* Pd2Al3 (space group P-3m1, No. 164), freestanding 0.98-nm-diameter nanowire oriented along the [2-1-10] direction, 20 atoms per repeat, as Al12Pd8, 300 K, current along the wire: PBEsol + non-self-consistent spin-orbit coupling on rescaled r2SCAN geometries (remark: not checked against measurements) G_ball 7.90 G₀, ballistic conductance per unit area 0.816 ×10¹⁵ S/m², ballistic conductance per area normalized to the bulk value 1.47, conductivity normalised by its bulk value at the same constant τ 1.20
* diamond-cubic germanium, H interstitial, at the measured lattice, charge 0, spin 1/2, about D3d symmetry, nucleus: Ge with 4 Ge at 2.45 Å, 4.02 Å from the atom with the most spin, mean of 12 alike: HSE (remark: this charge is never the stable one; probably depends on the cell's size; the isotropic part lacks core polarization) ⁷³Ge hyperfine principal value A_1 (ordered by increasing magnitude) -5.07 MHz, germanium-73 hyperfine tensor eigenvalue with the middle absolute value -5.21 MHz, principal ⁷³Ge HFCC of greatest magnitude -5.29 MHz
* amorphous In-Zn oxide (In:Zn = 1:2), O atom (bonded to 2 In and 2 Zn; 2.63 Å from the defect) at an O vacancy (charge +2; the missing O was bonded to 4 Zn; nearest metals Zn at 2.0 Å, Zn at 2.1 Å, Zn at 2.3 Å, Zn at 2.5 Å and Zn at 3.5 Å): r²SCAN (remark: such values missed their lab check; a learned potential made the glass; includes a lasting rearrangement of the glass) ¹⁷O quadrupole coupling constant (C_Q) -1.92 MHz, quadrupole asymmetry parameter η 0.51
* HCOOH(ads) → CHOH(ads) + O(ads) on Mo(321) at a C6H6 precoverage of 1.2 nm⁻², 1.67 nm² cell: r2SCAN+rVV10//rev-vdW-DF2 (remark: the same calculation in rev-vdW-DF2 missed its lab check on clean surfaces' barriers; any barrier to entering the layer is left out) apparent activation energy relative to the gas-phase reactant -1.57 eV
* 2H-aluminum nitride, Zr on the Al site complexed with Sc on the Al site, charge 0, spin 1/2, about C1 symmetry, nucleus: Zr with 4 N at 2.04 to 2.12 Å, part of the defect and with the most spin: PBEsol on HSE06 geometries site spin magnetisation (Voronoi-cell integration) 0.295 electrons
* an extra K atom in amorphous Ru80P20, relaxed from the largest voids, mean over sites: PBEsol on r2SCAN geometries (remark: not checked against measurements; a learned potential made the glass) E_sol (ref. bulk K) 3.79 eV
* zirconium carbide (space group Fm-3m, No. 225), vacancy-mediated Ni diffusion, on Zr's site, paired with a vacancy of Zr: r²SCAN (remark: not checked against measurements; a lower path may be missing; activation energies built on it missed their lab check) activation energy for migration in three dimensions 4.66 eV, peak energy of the highest impurity–vacancy exchange step, measured from the most strongly bound impurity–vacancy pair 3.78 eV
* alpha-alumina (space group R-3c, No. 167), Y on the Al site complexed with Cl on the O site, charge +1, atom: Cl with 3 Al at 2.14 to 2.24 Å, 1 Y at 2.54 Å and 6 O at 2.69 to 2.76 Å, part of the defect: PBEsol ΔSCF on r2SCAN geometries (remark: such values missed their lab check, which had only other elements) Cl 2p core-level binding energy shift relative to substitutional Cl on the O site in charge state +1 -0.26 eV
* the aqueous cleavage of the Ge-Ge bond of Ge(OH)3-GeH3 (a cluster model of germanium) by water (helped by H3PO4), 3 further explicit waters, etchant at 1 mol/L, associative path: ωB97M-V/C-PCM//B3LYP-D4 (remark: this method missed its lab check; in ωB97M-V/SMD it lies below a neighboring minimum, so is no barrier from that side) G(TS1) − G(separated reactants) for Ge–O bond formation with H transfer at 25 °C 39.2 kJ mol⁻¹, Gibbs energy of the fourth transition state relative to the separated reactants (Ge-Ge breaks and H transfer, 25 °C) 162.2 kJ/mol, free energy ΔG of the fifth activated complex (2 hydrogen transfers) relative to the separate reactants at 25 °C 163.9 kJ mol⁻¹
* neutral-F-loss channel of dissociative electron attachment to gaseous BF3(py), giving BF2(py)⁻, py: pyridine: CCSD(T)//ωB97X-D3(BJ) (remark: not checked against measurements) thermodynamic energy threshold E_thr at 0 K 5.32 eV
* A-lanthanum oxide, Ge on the La site complexed with Ge on the La site, charge -1, spin 1/2, about C1 symmetry, nucleus: O with 4 La at 2.30 to 2.56 Å, part of the defect, 3.38 Å from the atom with the most spin: PBEsol on HSE06 geometries (remark: this charge is never the stable one) isotropic ¹⁷O hyperfine constant A_iso -0.25 MHz, ¹⁷O anisotropic HFCC A_aniso (A∥ = A_iso + 2A_aniso) -0.24 MHz, quadrupolar coupling constant χ of oxygen-17 -1.11 MHz, site spin magnetisation (Voronoi-cell integration) 0.001 electrons
* monoclinic zirconia (space group P2_1/c, No. 14), Ti on the Zr site complexed with N on the O site, charge 0, spin 1/2, on the O site with 3 Zr at a mean 2.09 Å, about C1 symmetry, nucleus: O with 3 Zr at 2.05 to 2.16 Å, 2.83 Å from the atom with the most spin: DD-PBE0 on HSE06 geometries (remark: this charge is never the stable one) isotropic ¹⁷O hyperfine constant A_iso -4.92 MHz, ¹⁷O anisotropic HFCC A_aniso (A∥ = A_iso + 2A_aniso) -3.92 MHz, quadrupolar coupling constant χ of oxygen-17 -0.55 MHz, site spin magnetisation (Voronoi-cell integration) 0.023 electrons
* reaction 1/2 [Cu(iPr-amd)]2(g) → Cu(s) + CH3CH(CH3)NC(CH3)NC(CH3)CH3(g) + 1/2 H2(g), iPr-amd: N,N'-diisopropylacetamidinate: ωB97M-V with measured sublimation enthalpies (remark: this method missed its lab check) reaction enthalpy ΔH at T = 298 K 0.49 eV
* a-SiO2 (4.1 OH/nm²), band of the antisymmetric Si-O stretch of O bonded to two Si (one mode per cell) at the reacting site after the step O-H* + SiMe3(NC4H8) → O-SiMe2(NC4H8)* + CH4, 1.5 nm² cell: rev-vdW-DF2 (remark: not checked against measurements; one small patch, and a learned potential made the glass; the product may have lower forms) per-cell infrared absorption intensity for light polarized normal to the surface 240 km/mol
* the reaction Ru(cymene)(chd)* + O* → Ru(cymene)* + cyclo[CH(O)CH2CH2CHCHCH]* on Ru(10-15) precovered with 5.9 O per nm², 1.69 nm² cell, chd: 1,3-cyclohexadiene, cymene: p-cymene: rev-vdW-DF2 (remark: this method missed its lab check on clean surfaces' barriers; the layer rearranges into a higher form than its reference, and a lower one may exist; an adsorbate's ring lies on the surface, and has nearly left its metal; an adsorbed state may be short-lived; it may split as it lands; the barrier may be far too high, as the path may not begin at the reactant's lowest pose; the search may have missed a lower arrangement of the layer; a lower path, on which other bonds change too, may exist; an earlier saddle may be higher) E_a relative to separately adsorbed reactants 2.19 eV
* TiN(100) with H in subsurface interstitial sites, the most weakly bound atom of an adsorbed layer of 9.8 H atoms/nm² (7 per cell), with the others left on the surface, most stable site up to 2.15 Å deep: rev-vdW-DF2 (remark: this method missed its lab check on pure metals; metastable, as a structure with two adatoms bonded lies lower; reference state: metastable, as a structure with two adatoms bonded lies lower) energy referenced to hydrogen adsorbed on the surface 0.86 eV
* amorphous Ga2O3 (a-Ga2O3), Ga atom (bonded to 4 O; 3.20 Å from the defect) at an O vacancy holding one H (charge -1; as H on metal; the missing O was bonded to 3 Ga; nearest metals Ga at 1.6 Å, Ga at 1.9 Å, Ga at 2.1 Å, Ga at 3.2 Å and Ga at 3.4 Å): LAK on r2SCAN geometries (remark: such values missed their lab check; a learned potential made the glass; metals trap two of the electrons) ⁷¹Ga NMR quadrupolar coupling parameter C_Q 11.3 MHz
* rutile tin dioxide, H interstitial complexed with Zn on the Sn site, charge -1, C1 symmetry: RPBE at r2SCAN's lattice bond length r(H–O) in the defect centre 0.986 Å, d(H···O) from the defect H to the closest acceptor it faces 2.019 Å
* an As vacancy near the interface of HfO2 on GaAs(110), 0.9 Å into the GaAs from interface 1, the upper (110) face of GaAs against HfO2, at a site bonded to 3 Ga + 1 Hf: TASK (remark: one site in one model; a metastable level in HSE06; includes a wider rearrangement of the stack; the defect moves or rebonds away from this site; not converged with the cell's size; the same calculation in HSE06 missed its lab check) -1/-2 trap level above the GaAs valence band edge 1.08 eV
* OH-terminated amorphous HfO2 (6.7 OH nm⁻²), Si atom (in Br3Si; bonded to 3 Br, and to O of the surface) of reacted SiBr4 (split into Br3Si (on O) and Br (on Hf)), coverage 0.84 per nm²: PBEsol ΔSCF on r2SCAN+rVV10 geometries (remark: not checked against measurements; one small patch, and a learned potential made the glass; other products may be lower) Si 2p3/2 core-level shift with respect to Si bound to 4 Br atoms in gaseous SiBr4 -2.45 eV
* solid Hf(C9H19O4Si2)2(OSiMe3)2 (C9H19O4Si2 has SMILES C[Si](C)(C)OC(=O)C=C([O-])O[Si](C)(C)C), molecular crystal, space group C2/c, 2 formula units per primitive cell, hypothetical packing copied from the Zr analogue: rev-vdW-DF2 (remark: this method missed its lab check on differences between like compounds; melting and decomposition are ignored; this method overstates metal-organics' vapor pressures, on average over tenfold; this functional's sublimation energies depend on the pseudopotentials) log₁₀[p_vap(25 °C)/Pa] -6.0, log₁₀[p_vap(100 °C)/Pa] -0.3, log₁₀[p_vap(150 °C)/Pa] 2.4, log₁₀[p_vap(200 °C)/Pa] 4.5, temperature giving 1 Torr saturation vapor pressure over the solid 418 K
* amorphous InZnO_x (In/Zn = 1/3), In atom (bonded to 5 O; 3.29 Å from the defect) at an O vacancy with one H 2.4 Å away (charge -1; as H on metal; the missing O was bonded to 1 In and 3 Zn; the metals nearest to the vacant site are In at 1.7 Å, Zn at 1.8 Å, Zn at 2.0 Å, Zn at 2.3 Å and In at 3.3 Å): LAK on r2SCAN geometries (remark: such values missed their lab check, which had only other elements; a learned potential made the glass; it may ionize in a larger cell; metals trap two of the electrons, and in HSE06 such forms are almost never as stable as charge +1) ¹¹⁵In quadrupolar coupling constant C_Q 315 MHz
* Pd2Si (space group P-62m), dissolved Cu, rich limits set by the pure elements or spontaneous vacancies, ignoring other compounds: r²SCAN (remark: this method missed its lab check) equilibrium E_a for Pd-vacancy-assisted diffusion from the ground-state site, Pd-rich 3.85 eV, activation energy for Pd-vacancy-mediated diffusion at equilibrium under Si-rich conditions, referenced to the most stable site 1.41 eV
* ZnSe (F-43m) with I on 6.25% of the Se sites (1.4×10²¹ cm⁻³), periodic array of neutral dopants, at the undoped r2SCAN lattice, no spin-orbit coupling: HSE06 on r2SCAN geometries (remark: not checked against measurements) change in VBM energy due to doping, with the host atom cores as reference -0.098 eV, Bloch character retained by the valence band edge 97 %, I character of the VBM 3.5 %, CBM shift upon doping, with host-core alignment -0.150 eV, fraction of spectral weight preserved at the conduction band edge 96 %, CBM weight on I 1.8 %